HSE06 on r2SCAN geometries predicts that an O atom (bonded to 3 In and 1 Zn; 2.73 Å from the defect) at an O vacancy holding one H (charge +1; as H on metal; the missing O was bonded to 3 In; nearest metals In at 2.0 Å, In at 2.1 Å, In at 2.3 Å, Zn at 3.1 Å and In at 3.1 Å) in InGaZnO4 in the amorphous phase (remark: such values missed their lab check; a learned potential made the glass) has a ¹⁷O quadrupolar coupling constant C_Q of -2.31 MHz.